First-principles data

GGA-PBEsol predicts that Cd3S2Se in I-4m2, #119 has a ΔE_f of -0.59 eV per atom.
GGA-PBEsol predicts that B2 ScRu (at 8 GPa) (remark: without LO-TO splitting) has a highest phonon wavenumber at q = 0 (without LO–TO splitting) of 239 1/cm.
DFT-LDA gives CdZnS2 in P3m1 a calculated direct band gap of 1.495 eV.
PET-MAD-S 1.6 (machine-learned potential) predicts that YScN2 in P4/mmm, #123 (+0.8% uniaxial strain along [110]) has an E(ε) − E(0) of 0.796 meV per atom and a uniaxial normal stress (compression negative) of 2.398 GPa.
revPBE gives HfZr3S8 in I-42m (at 0.5 GPa) a m_h* (harmonic average over directions) of 0.469 m0.
GGA-PBE predicts that Al2SnO5 in P-1, #2 has a calculated band gap E_g of 2.31 eV.
PBE+U predicts that Li3V3TiO8 in P21/c has a maximum atom-resolved spin moment of 1.840 μ_B.
GGA-PBE gives KLaSn2O6 in Amm2, #38 (+2% biaxial strain in the (010) plane) a V/N of 14.3 Å³ per atom.